compound, functional, oxygen coverage [ML]
"oxygen on a monolayer of Ru on Pt(111), after 1000 L of O2 at 350 K", kinetic Monte Carlo on PET-MAD (a learned potential), 0.89